α-quartz silicon dioxide (space group P3221, #154), substitutional arsenic on the silicon site neighboring substitutional zirconium on the silicon site, q = 0, S = 1/2, approximately C1 symmetry; PBEsol on HSE06 geometries (remark: this charge is never the stable one); total spin population on the As atoms 0.40 electrons; total spin population on the O atoms 0.57 electrons; total spin population on the Si atoms 0.02 electrons; total spin population on the Zr atoms 0.00 electrons
C-for-O substitution with H introduced near the bixbyite In2O3(001)/amorphous Al2O3 heterointerface, 0.4 Å into the a-Al2O3 from interface 1; HISS (remark: one site in one model; includes a wider rearrangement of the stack; the passivant doesn't stay bonded at the defect; an unsure charge correction; not checked against measurements); Eb(H) at constant q = +5 (vs. free H atom, Eb > 0 means bound) 5.18 eV
amorphous InGaZnO4 with a surface OH density of 6.9 nm⁻², C atom (in C3H10NOSn; bonded to 3 H and Sn) of the adsorbed product of the step O-SnMe(NMe2)2* + H2O → O-SnMe(NMe2)(OH)* + HNMe2 (earlier: SnMe(NMe2)3 binds at O-H and loses NMe2 as HNMe2), adsorbate coverage of 0.86 per nm²; r2SCAN+rVV10 (remark: one small patch, and a learned potential made the glass; the surface is metastable, as it has a lower form; the product may have lower forms); carbon–hydrogen bond length 1.09 angstrom; carbon–tin bond length 2.13 angstrom; height relative to the topmost heavy atom of the surface before adsorption 2.6 angstrom
the aqueous oxidation of the Si-H bond of Si(OSiH3)3-H (a cluster model of silicon's native oxide) by H2SO5, 3 further explicit waters, etchant at 1 mol/L, its parts already together, multistep oxidation; PBE0-D3(BJ)/SMD//B3LYP-D4 (remark: this method missed its lab check); Gibbs free energy of the reactant complex relative to the separated reactants at 25 °C 29.3 kJ/mol; Gibbs free energy change for forming the intermediate adduct from the separated reactants at 25 °C 83.1 kJ/mol; Gibbs energy of the second transition state relative to the separated reactants, H–O forms, Si–H breaks, O–O breaks and 2 H transfers, 25 °C 108.2 kJ/mol; relative free energy of the product complex (PC) at 25 °C, with the sum of the isolated reactants set to zero -431.5 kJ/mol
fluorinated m-ZrO2 (001) surface, bridging F density 7.5 nm⁻², following replacement of 3.7 O nm⁻² at 2 F per O, cell area 1.07 nm²; r2SCAN+rVV10; total number of ruptured back bonds in the cell 0
rhodium monosilicide (space group Pnma, #62), substitutional tin on the rhodium site; optB86b-vdW on r2SCAN geometries (remark: not checked against measurements); dissolution energy of Sn with elemental bulk Sn and Rh as reference states 3.26 eV
O-vacancy defect near the interface of an amorphous Hf0.5Zr0.5O2 film on amorphous SiO2, 0.3 Å into the a-Hf0.5Zr0.5O2 from interface 1; HISS (remark: one site in one model; a lower structure may be missing; the same calculation in HSE06 missed its lab check); Fermi level above the amorphous Hf0.5Zr0.5O2 VBM at which charge states +2 and 0 have equal formation energy 3.82 eV
vanadium disilicide (space group P6222, #180), V_Si–He complex, He at Si vacancy, 7 Si and 5 V neighbours, vacancy formation included, He gas and elemental Si references; r²SCAN (remark: not checked against measurements); solution energy without ZPE correction 4.23 eV; dissolution energy including zero-point vibrational energy 4.31 eV
monoclinic HfO2 (space group P21/c), P on O's site, threefold O site, charge +1, P relaxed off the site, like an interstitial beside a vacancy; GGA-PBEsol; interatomic distance between P and the 4th nearest of the hafnium atoms neighboring it or its starting position 3.20 angstrom; P–Hf stretching force constant for the 4th nearest Hf among the neighbors of P and of its initial site 0.6 eV/Å²
the gas-phase dissociative electron attachment e⁻ + SbCl2(OiPr) → SbCl2⁻ + OiPr; B2GP-PLYP-D3(BJ)//ωB97X-D3(BJ) (remark: not checked against measurements; a ground state's spin is unsure); thermochemical reaction threshold ΔE(0 K) 1.45 eV
β-Si3N4 (space group P63/m), Hf on Si's site next to interstitial O, in its lowest form at each charge; HSE06 (remark: not checked against measurements); (0/2-) defect level above the top of the valence band 2.32 eV; ∂(ε(0/-2) − E_VBM)/∂P 2 meV/GPa; pressure coefficient of the depth of the (0/-2) charge transition level below the conduction band edge 12 meV/GPa
ordered Ga0.25Al0.75P (space group P-43m, #215), substitutional potassium on the aluminum site, ordered alloy; HSE06; lowest stable charge state q -2 e